Calculated properties

| Crystal | Symmetry | Case | Theory | Remark | Result |
|---|---|---|---|---|---|
| Hf$_{3}$S$_{4}$Se$_{2}$ | C2/m | - | PET-OMAD-S+D3(BJ) (machine-learned potential) | without LO-TO splitting | highest-frequency Γ mode without LO–TO splitting 315 cm-1 |
| ThGe$_{2}$ (thorium digermanide) | Cmcm | (001)-oriented surface, thickness t = 6.0 Å | PBEsol | - | calculated electronic band gap 0.00 eV |